Calculated properties

an AgCl(110)/BAs(110) stack was studied in r2SCAN+rVV10, where its work of separation equals 0.938 J/m², its shortest distance across equals 1.88 Å and its interface dipole equals 0.437 eV. a PrSF(001)/InP(100) stack, coincidence cell 2 was studied in r2SCAN+rVV10, where its work of separation equals 1.16 J/m², its shortest distance across equals 2.74 Å and its interface dipole equals 0.0952 eV. I4/mmm VNi3(101) on P4/mmm MnIr(110) was studied in r2SCAN+rVV10, where its work of separation equals 5.29 J/m², its shortest distance across equals 2.26 Å and its contact potential equals -0.129 eV. Fm-3m Pt(110) on Fm-3m PtSn2(110) was studied in r2SCAN+rVV10, where its work of separation equals 3.11 J/m², its shortest distance across equals 2.54 Å and its contact potential equals 0.918 eV. a hexagonal BN(0001)/Cs2O(0001) stack was studied in r2SCAN+rVV10, where its work of separation equals 0.256 J/m², its shortest distance across equals 3.54 Å and its interface dipole equals -0.00835 eV. Within r2SCAN+rVV10, a Cu2WS4(001)/rhombohedral MoS2(0001) stack is found to have a work of separation of 0.286 J/m², a shortest distance across of 3.40 Å and an interface dipole of -0.0642 eV. Within r2SCAN+rVV10, Ccce AuSn4(010) on Fm-3m Cu(100), fit 2 is found to have a work of separation of 1.84 J/m², a shortest distance across of 2.56 Å and a contact potential of -0.312 eV. Within r2SCAN+rVV10, a Pb(110)/AlNbO4(001) stack (remark: this method failed a lab check: work of separation) is found to have a work of separation of 0.336 J/m². the Ir(111)–SrHfO3(001) (orthorhombic perovskite type) interface was studied in r2SCAN+rVV10 (remark: this method failed a lab check: a work of adhesion's change between two substrates), where its work of separation equals 1.43 J/m², its work of adhesion (at most twice the metal's surface energy) equals 1.43 J/m² and its contact angle equals 121 degrees. a ZnO(11-20)/ZnGeP2(100) stack was studied in r2SCAN+rVV10, where its work of separation equals 1.49 J/m², its shortest distance across equals 1.79 Å and its interface dipole equals 0.654 eV. the Cr(110)–Ti-terminated Ti2AlC(0001) (211 MAX type) interface was studied in r2SCAN+rVV10, where its work of separation equals 4.32 J/m², its work of adhesion (at most twice the metal's surface energy) equals 4.32 J/m² and its spacing equals 2.42 Å. Within r2SCAN+rVV10, P42/mnm MgF2(110) on P42/nmc HfO2(100) is found to have a work of separation of 0.882 J/m², a shortest distance across of 2.06 Å and an interface dipole of 1.52 eV.